tetragonal La3Fe2N3P2 [I4/mmm] by PET-OMat-S (machine-learned potential) => heat of formation -1.25 eV atom⁻¹
orthorhombic MoIr2 [Pnma], (100) face, d_slab = 7.1 Å by DFT-r2SCAN => electronic density of states near the Fermi level (within about 0.2 eV) 1.019 states/eV per atom
Mg2Cd2Zn3S7 [P1], neutral Mg interstitial, 28-atom cell, from the pure elements by DFT-r2SCAN => formation enthalpy 1.56 eV
tetragonal Ca2Pt3PdGe4 [P-4m2], neutral V_Ge (site 1 of 3), 30-site supercell, all Δμ = 0 relative to the elemental phases by r2SCAN+D3(BJ)+SOC (remark: doubtful: it includes the strain energy of another functional's geometry) => formation enthalpy 1.47 eV